1. InGaZnO₄ [P2/m, No. 10], vacancy–tin defect pair (Vac_Zn–Sn_In), ordered rows of Ga and Zn, 0 charge state, total spin 1/2, at the In site 6-fold coordinated by O (average 2.19 Å), near-C1 symmetry: DD-PBE0 on HSE06 geometries (remark: this charge is never the stable one) net spin on all the Ga atoms -0.01 electrons, net spin on all the In atoms 0.00 electrons, net spin on all the O atoms 1.01 electrons, net spin on all the Sn atoms 0.00 electrons, net spin on all the Zn atoms 0.01 electrons
2. GaN, sodium substitutional on gallium (Na_Ga), -1 charge state, S = 1/2, symmetry close to Cs: hybrid DFT (HSE06) net spin on all the Ga atoms -0.02 electrons, net spin on all the N atoms 0.99 electrons, net spin on all the Na atoms 0.03 electrons
3. beta-Ga₂O₃ [C2/m, No. 12], oxygen interstitial (Oᵢ), q = -1, S = 1/2, approximately Ci symmetry: PBEsol on HSE06 geometries (remark: this charge is never the stable one) net spin on all the Ga atoms -0.02 electrons, net spin on all the O atoms 1.02 electrons
4. alpha-quartz SiO₂, nitrogen–gallium defect pair (N_O–Ga_Si), +1 charge state, S = 1/2, symmetry close to C1: DD-PBE0 on HSE06 geometries net spin on all the Ga atoms -0.01 electrons, net spin on all the N atoms 0.70 electrons, net spin on all the O atoms 0.29 electrons, net spin on all the Si atoms 0.01 electrons